DFT results

We ran TASK on an O vacancy with added H near the interface of amorphous HfO2 on amorphous In2O3 (0.6 Å into the amorphous In2O3 from interface 1) (remark: one site in one model; shallow levels aren't counted; the passivant doesn't stay bonded at the defect; includes a wider rearrangement of the stack) and found that its stable charge with the Fermi level at the VBM of amorphous In2O3 is 3 e and its stable charge with the Fermi level at the CBM of amorphous In2O3 is 1 e.